r²SCAN gives Co3AlSi5 in #44 a current spin polarisation (positive for majority spin) of 0.00 %, a minimum plasma frequency over all directions of 5.02 eV, a maximum directional plasma frequency ω_p,max of 6.47 eV, a resistivity × mean free path (ρλ) of 9.3 10⁻¹⁶ Ω m², a ρ × λ (best axis) of 7.6 10⁻¹⁶ Ω m² and a highest ρλ among the transport axes of 12.1 10⁻¹⁶ Ω m². HSE gives Hf2MoO6 in #14 a calculated VBM–CBM gap of 0.00 eV. r2SCAN+rVV10, quasi-harmonic to first order gives ZrNb3C4 in #166 a mean linear thermal expansion coefficient at room temperature from r2SCAN of 6.5 10⁻⁶/K, a linear thermal expansivity α averaged from 300 K to 1000 K using the r2SCAN meta-GGA of 7.7 10⁻⁶/K, a thermodynamic Gruneisen parameter γ_th at room temperature from the r2SCAN meta-GGA of 2.11 and a (∂P/∂T)_V at room temperature (r2SCAN) of 5.64 MPa/K. r²SCAN predicts that a neutral tellurium-site vacancy (V_Te) in ZnBeTe2 in #115 (Te-rich) has an energy of formation of 3.33 eV.